Calculated properties

| Formula | Symmetry | Case | Functional | Result |
|---|---|---|---|---|
| NiPt2Cs2Se4(110) surface | Fmmm, No. 69 | film thickness 11.3 Å | r²SCAN | surface energy γ 0.81 J m-2 |
| Ga2Sr2Ge | C2/m, No. 12 | neutral Ge-site vacancy (V_Ge), 30-atom host supercell, chemical potentials taken from the elemental phases | GGA-PBEsol | E_f 2.02 eV |
| Ga2Sr3P4 | C2/c, No. 15 | - | r2SCAN+D3(BJ) | CBM effective mass 0.40 m₀ |
| half-Heusler RhZrSb | - | - | r²SCAN | average volume per atom 20.8 Å^3/atom |